Calculated properties

1. alpha-alumina, Ca-on-Al substitution adjacent to a Hf-on-Al substitution, most favourable atomic arrangement for each defect charge: DFT (r2SCAN) (remark: not checked against measurements) trap level Et − Ev (0/-1) 6.32 eV, dε(0/-1)/dP, referenced to the VBM 14 meV/GPa, pressure coefficient of the (0/-1) transition level relative to the conduction band, as depth below the CBM 36 meV/GPa
2. h-boron nitride (space group P6₃/mmc, no. 194), Br-on-N substitution: DD-RSH-CAM (remark: a charge may not be stable) trap level Et − Ev (-2/-3) 6.71 eV, trap depth Ec − Et (-2/-3) 0.02 eV
3. PZT 50/50 (space group R3m, no. 160), Pd interstitial: r2SCAN with HSE06 band edges (remark: a lower state may be missing; less sure for a partly filled d or f shell; a charge may not be stable; the host's gap is unsure) trap level Et − Ev (+2/+1) 2.16 eV, trap depth Ec − Et (+2/+1) 1.72 eV, trap level Et − Ev (+1/0) 2.34 eV, trap depth Ec − Et (+1/0) 1.54 eV
4. cubic yttrium oxide, Ir-on-Y substitution, at the 8a Wyckoff position with 6 O nearest neighbours, average distance 2.28 Å: r2SCAN with HSE06 band edges (remark: spin-orbit coupling matters here, and is left out; less sure for a partly filled d or f shell; an unsure finite-size correction; the carriers may be the host's own; a charge may not be stable; the host's gap may be too narrow) trap level Et − Ev (-3/-4) 5.13 eV, trap depth Ec − Et (-3/-4) 0.53 eV
5. ferroelectric LiNbO3 (space group R3c), Cu on Nb's site: r2SCAN with HSE06 band edges (remark: less sure for a partly filled d or f shell; the host's gap is unsure; this method missed its lab check) trap level Et − Ev (+3/+2) 1.13 eV, trap depth Ec − Et (+3/+2) 3.90 eV, trap level Et − Ev (+2/+1) 1.45 eV, trap depth Ec − Et (+2/+1) 3.58 eV, trap level Et − Ev (+1/-2) 1.57 eV, trap depth Ec − Et (+1/-2) 3.46 eV
6. orthorhombic tantalum(V) nitride, K-on-Ta substitution, 8f site, 6-fold N coordination, ⟨d⟩ = 2.09 Å: hybrid DFT (HSE06) trap level Et − Ev (+4/+2) 0.35 eV, trap depth Ec − Et (+4/+2) 1.92 eV, trap level Et − Ev (+2/-2) 1.40 eV, trap depth Ec − Et (+2/-2) 0.87 eV, trap level Et − Ev (-2/-4) 1.95 eV, trap depth Ec − Et (-2/-4) 0.32 eV
7. baddeleyite-type hafnium oxide, Ba-on-Hf substitution adjacent to a W-on-Hf substitution, most favourable atomic arrangement for each defect charge: DFT (r2SCAN) (remark: its two charges lie on unlike sites or axes; not checked against measurements) trap level Et − Ev (0/-1) 2.82 eV, dε(0/-1)/dP, referenced to the VBM 26 meV/GPa, pressure coefficient of the (0/-1) transition level relative to the conduction band, as depth below the CBM -21 meV/GPa
8. magnesium aluminate spinel, Pd-on-Mg substitution: DD-RSH-CAM (remark: less sure for a partly filled d or f shell; the carriers may be the host's own; a charge may not be stable; the host's gap may be too wide) trap level Et − Ev (+3/+2) 0.54 eV, trap depth Ec − Et (+3/+2) 8.69 eV, trap level Et − Ev (+2/+1) 0.89 eV, trap depth Ec − Et (+2/+1) 8.34 eV
9. ordered Ga₀.₅Al₀.₅Sb (space group P4̄m2, no. 115), Mo interstitial, alloy with ordered site occupancies: hybrid DFT (HSE06) (remark: a lower state may be missing; spin-orbit coupling matters here, and is left out; less sure for a partly filled d or f shell; a charge may not be stable; this method missed its lab check) trap level Et − Ev (+2/+1) 0.05 eV, trap depth Ec − Et (+2/+1) 1.04 eV
10. wurtzite aluminum nitride (space group P6₃mc, no. 186), Ti-on-Al substitution adjacent to an Y-on-Al substitution, most favourable atomic arrangement for each defect charge: DFT (r2SCAN) (remark: not checked against measurements) trap level Et − Ev (+1/0) 3.19 eV, dε(+1/0)/dP, referenced to the VBM 9 meV/GPa, pressure coefficient of the (+1/0) transition level relative to the conduction band, as depth below the CBM 33 meV/GPa
11. Si-for-Se substitution in a freestanding 1T-phase SnSe₂ monolayer: dielectric-dependent range-separated hybrid r2SCAN (remark: the same atoms are lower as another defect; such values missed their lab check) trap level Et − Ev (0/-2) 2.41 eV, trap depth Ec − Et (0/-2) -0.05 eV, Fermi-level position of the 0/-2 charge-state transition, with the vacuum level as zero -4.63 eV
12. 4H-SiC (space group P63mc), C on Si's site next to vanadium (V, which isn't a vacancy) on Si's site, in its lowest form at each charge: DD-r2SCAN (remark: not checked against measurements) trap level Et − Ev (0/-1) 2.14 eV, dε(0/-1)/dP, referenced to the VBM 16 meV/GPa, pressure coefficient of the (0/-1) transition level relative to the conduction band, as depth below the CBM -13 meV/GPa
13. rutile (titanium dioxide), Re-on-Ti substitution, μ_tot(q = +3) = 0 μB, μ_tot(q = +2) = 1 μB: HISS (remark: depends on the cell's size; this method missed its lab check) trap level Et − Ev (+3/+2) 2.08 eV, trap depth Ec − Et (+3/+2) 2.07 eV
14. zincblende cadmium sulfide (space group F4̄3m, no. 216), Gd-on-Cd substitution: DD-RSH-CAM + a hydrogenic model with r2SCAN's band mass (remark: this method missed its lab check; 4f levels left out) trap level Et − Ev (+1/0) 2.65 eV, trap depth Ec − Et (+1/0) 0.03 eV
15. rocksalt magnesium oxide, B-on-Mg substitution adjacent to a Li-on-Mg substitution, most favourable atomic arrangement for each defect charge: HSEsol (remark: not checked against measurements) trap level Et − Ev (0/-1) 6.39 eV, dε(0/-1)/dP, referenced to the VBM 5 meV/GPa, pressure coefficient of the (0/-1) transition level relative to the conduction band, as depth below the CBM 59 meV/GPa
16. diamond cubic silicon (space group Fd3̄m, no. 227), substitutional Pt dopant adjacent to a substitutional S dopant, N↑ − N↓ equivalent to 1 μB at q = -1 and 0 μB at q = -2, higher-lying local minimum at q = -1: hybrid DFT (HSE06) (remark: it has rearranged away from the named sites; one charge is never the lowest (negative U)) trap level Et − Ev (-1/-2) 0.33 eV, trap depth Ec − Et (-1/-2) 0.81 eV
17. rutile germanium dioxide, Ni-on-Ge substitution: hybrid DFT (HSE06) (remark: less sure for a partly filled d or f shell; the host's gap may be too narrow; this method missed its lab check) trap level Et − Ev (0/-1) 1.19 eV, trap depth Ec − Et (0/-1) 2.59 eV, trap level Et − Ev (-1/-2) 2.19 eV, trap depth Ec − Et (-1/-2) 1.59 eV
18. ordered Hf₀.₅Zr₀.₅O₂ (space group Pc, no. 7), Si-on-Hf substitution, μ_tot(q = -1) = 1 μB, μ_tot(q = -2) = 0 μB: HISS (remark: this method missed its lab check) trap level Et − Ev (-1/-2) 5.78 eV, trap depth Ec − Et (-1/-2) 0.72 eV
19. ferroelectric lithium tantalate, Pd-on-Li substitution: G0W0@r2SCAN + r2SCAN relaxation energies (remark: less sure for a partly filled d or f shell; a charge may not be stable; the host's gap is unsure; not converged with the cell's size; not checked against measurements) trap level Et − Ev (+3/+2) 2.38 eV, trap level Et − Ev (0/-1) 3.87 eV
20. carbon (space group Fd3̄m, no. 227), substitutional Nb dopant, μ_tot(q = +1) = 0 μB, μ_tot(q = 0) = 1 μB: hybrid DFT (HSE06) trap level Et − Ev (+1/0) 2.49 eV, trap depth Ec − Et (+1/0) 2.81 eV
21. beta-gallium oxide, Ca-on-Ga substitution adjacent to an O vacancy, mean bond lengths 1.84 Å to the 4 O neighbours of the Ga site and 1.91 Å to the 3 Ga neighbours of the O site, net magnetization 1 μB at charge +2 and 0 μB at charge +1, metastable configuration of charge +1: DD-r2SCAN trap level Et − Ev (+2/+1) 1.30 eV, trap depth Ec − Et (+2/+1) 4.24 eV
22. disilicon dinitride oxide (space group Cmc2₁, no. 36), Ni-on-Si substitution, μ_tot(q = +1) = 5 μB, μ_tot(q = 0) = 4 μB: HISS (remark: the spin is unsure; this method missed its lab check) trap level Et − Ev (+1/0) 0.90 eV, trap depth Ec − Et (+1/0) 6.53 eV
23. free-standing pentagonal PdSe₂ ML with As on one Se site: rev-vdW-DF2 (remark: such values missed their lab check) trap level Et − Ev (+1/0) -0.16 eV, trap depth Ec − Et (+1/0) 1.55 eV, Fermi-level position of the +1/0 charge-state transition, with the vacuum level as zero -5.76 eV, trap level Et − Ev (0/-1) 0.88 eV, trap depth Ec − Et (0/-1) 0.51 eV, Fermi-level position of the 0/-1 charge-state transition, with the vacuum level as zero -4.71 eV
24. monoclinic zirconia (space group P2₁/c, no. 14), As-on-O substitution, at the O site with 3 Zr neighbors (average distance 2.09 Å), spin moment 0 μB in the +5 charge state and 1 μB in the +4 charge state, with the +4 charge state in a metastable structure: HISS (remark: it has rearranged away from the named sites; one charge is never the lowest (negative U); this method missed its lab check) trap level Et − Ev (+5/+4) 3.66 eV, trap depth Ec − Et (+5/+4) 2.48 eV